Calculated properties

wurtzite AlN, nearest-neighbor Ti<sub>Al</sub>–Zr<sub>Al</sub> pair | r2SCAN | E<sub>bind</sub> (Ti<sub>Al</sub><sup>+1</sup> + Zr<sub>Al</sub><sup>+1</sup> ⇌ (Ti<sub>Al</sub>–Zr<sub>Al</sub>)<sup>+2</sup>, positive means attraction): -0.50 eV | E<sub>bind</sub> (Ti<sub>Al</sub><sup>0</sup> + Zr<sub>Al</sub><sup>+1</sup> ⇌ (Ti<sub>Al</sub>–Zr<sub>Al</sub>)<sup>+1</sup>, positive means attraction): 0.33 eV | E<sub>bind</sub> (Ti<sub>Al</sub><sup>0</sup> + Zr<sub>Al</sub><sup>0</sup> ⇌ (Ti<sub>Al</sub>–Zr<sub>Al</sub>)<sup>0</sup>, positive means attraction): 0.99 eV | E<sub>bind</sub> (Ti<sub>Al</sub><sup>-1</sup> + Zr<sub>Al</sub><sup>0</sup> ⇌ (Ti<sub>Al</sub>–Zr<sub>Al</sub>)<sup>-1</sup>, positive means attraction): 1.25 eV | E<sub>bind</sub> (Ti<sub>Al</sub><sup>-1</sup> + Zr<sub>Al</sub><sup>-1</sup> ⇌ (Ti<sub>Al</sub>–Zr<sub>Al</sub>)<sup>-2</sup>, positive means attraction): 0.96 eV
baddeleyite (ZrO<sub>2</sub>), nearest-neighbor Ga<sub>Zr</sub>–Nb<sub>Zr</sub> pair | HSE06 | E<sub>bind</sub> (Ga<sub>Zr</sub><sup>0</sup> + Nb<sub>Zr</sub><sup>+1</sup> ⇌ (Ga<sub>Zr</sub>–Nb<sub>Zr</sub>)<sup>+1</sup>, positive means attraction): 0.15 eV | E<sub>bind</sub> (Ga<sub>Zr</sub><sup>-1</sup> + Nb<sub>Zr</sub><sup>+1</sup> ⇌ (Ga<sub>Zr</sub>–Nb<sub>Zr</sub>)<sup>0</sup>, positive means attraction): 0.39 eV | E<sub>bind</sub> (Ga<sub>Zr</sub><sup>-1</sup> + Nb<sub>Zr</sub><sup>0</sup> ⇌ (Ga<sub>Zr</sub>–Nb<sub>Zr</sub>)<sup>-1</sup>, positive means attraction): 0.09 eV | E<sub>bind</sub> (Ga<sub>Zr</sub><sup>-1</sup> + Nb<sub>Zr</sub><sup>-1</sup> ⇌ (Ga<sub>Zr</sub>–Nb<sub>Zr</sub>)<sup>-2</sup>, positive means attraction): -0.09 eV
monoclinic HfO<sub>2</sub> (P2<sub>1</sub>/c, no. 14), nearest-neighbor S<sub>O</sub>–N<sub>i</sub> pair | PBE0 (remark: S_O–N_i(-1) can rearrange into a lower defect; S_O–N_i can rearrange into a lower defect; N_i can rearrange into a lower defect; a level of S_O–N_i may be missing) | E<sub>bind</sub> (S<sub>O</sub><sup>0</sup> + N<sub>i</sub><sup>-1</sup> ⇌ (S<sub>O</sub>–N<sub>i</sub>)<sup>-1</sup>, positive means attraction): 0.10 eV
α-Al<sub>2</sub>O<sub>3</sub>, nearest-neighbor C<sub>O</sub>–N<sub>O</sub> pair | PBE0 | E<sub>bind</sub> (C<sub>O</sub><sup>0</sup> + N<sub>O</sub><sup>0</sup> ⇌ (C<sub>O</sub>–N<sub>O</sub>)<sup>0</sup>, positive means attraction): 2.22 eV
monoclinic HfZrO<sub>4</sub> (Pc, no. 7), nearest-neighbor Si<sub>Hf</sub>–H<sub>i</sub> pair, alloy in an ordered configuration | HSE06 | E<sub>bind</sub> (Si<sub>Hf</sub><sup>0</sup> + H<sub>i</sub><sup>+1</sup> ⇌ (Si<sub>Hf</sub>–H<sub>i</sub>)<sup>+1</sup>, positive means attraction): 0.75 eV | E<sub>bind</sub> (Si<sub>Hf</sub><sup>0</sup> + H<sub>i</sub><sup>-1</sup> ⇌ (Si<sub>Hf</sub>–H<sub>i</sub>)<sup>-1</sup>, positive means attraction): 1.54 eV
α-quartz SiO2 (P3221), C on Si's site next to C on Si's site | PBE0 (remark: C_Si–C_Si(0) may not be converged) | E<sub>bind</sub> (C<sub>Si</sub><sup>0</sup> + C<sub>Si</sub><sup>0</sup> ⇌ (C<sub>Si</sub>–C<sub>Si</sub>)<sup>0</sup>, positive means attraction): -0.57 eV
diamond cubic Si, nearest-neighbor Au<sub>Si</sub>–Sn<sub>Si</sub> pair | HSE06 | E<sub>bind</sub> (Fermi level at the valence band maximum, positive means attraction): 0.41 eV | E<sub>bind</sub> (Fermi level in the middle of the gap, positive means attraction): 0.25 eV | E<sub>bind</sub> (Fermi level at the conduction band minimum, positive means attraction): 0.19 eV | E<sub>bind</sub> (neutral defects, positive means attraction): 0.25 eV
monoclinic Ga<sub>2</sub>O<sub>3</sub>, nearest-neighbor Fe<sub>Ga</sub>–Li<sub>Ga</sub> pair | PBE0 | E<sub>bind</sub> (Fe<sub>Ga</sub><sup>+1</sup> + Li<sub>Ga</sub><sup>+1</sup> ⇌ (Fe<sub>Ga</sub>–Li<sub>Ga</sub>)<sup>+2</sup>, positive means attraction): 0.02 eV | E<sub>bind</sub> (Fe<sub>Ga</sub><sup>0</sup> + Li<sub>Ga</sub><sup>+1</sup> ⇌ (Fe<sub>Ga</sub>–Li<sub>Ga</sub>)<sup>+1</sup>, positive means attraction): 0.27 eV | E<sub>bind</sub> (Fe<sub>Ga</sub><sup>0</sup> + Li<sub>Ga</sub><sup>0</sup> ⇌ (Fe<sub>Ga</sub>–Li<sub>Ga</sub>)<sup>0</sup>, positive means attraction): 0.23 eV | E<sub>bind</sub> (Fe<sub>Ga</sub><sup>0</sup> + Li<sub>Ga</sub><sup>-1</sup> ⇌ (Fe<sub>Ga</sub>–Li<sub>Ga</sub>)<sup>-1</sup>, positive means attraction): 0.27 eV | E<sub>bind</sub> (Fe<sub>Ga</sub><sup>0</sup> + Li<sub>Ga</sub><sup>-2</sup> ⇌ (Fe<sub>Ga</sub>–Li<sub>Ga</sub>)<sup>-2</sup>, positive means attraction): 0.09 eV